DFT results

Crystal	Space group	Functional	Result	experimental value
rhombohedral Th$_{2}$Fe$_{7}$	No. 166	r²SCAN	crystallographic density D$_{x}$ 9.87 g/cm³; signed distance to the hull of all other phases (positive above) 37 meV atom⁻¹; cohesive energy per atom 4.91 eV/atom; density of states at the Fermi level 0.76 per eV per atom	-
Ba2AgInO4	P4/mmm	r²SCAN	crystallographic density D$_{x}$ 6.27 g/cm³; signed distance to the hull of all other phases (positive above) 14 meV atom⁻¹; cohesive energy per atom 4.64 eV/atom	-
Ba3Ti3O6(BO3)2	P31m	r²SCAN	crystallographic density D$_{x}$ 4.95 g/cm³; signed distance to the hull of all other phases (positive above) 12 meV atom⁻¹; cohesive energy per atom 6.55 eV/atom	-
indium(III) selenide	No. 164	r2SCAN+rVV10	crystallographic density D$_{x}$ 5.97 g/cm³; signed distance to the hull of all other phases (positive above) 21 meV atom⁻¹; cohesive energy per atom 3.32 eV/atom	In2Se3 (hexagonal): density = 5.8 g/cm³ (298 K); In2Se3 (phase not stated): cohesive energy = 3.05 eV per atom (heats of formation)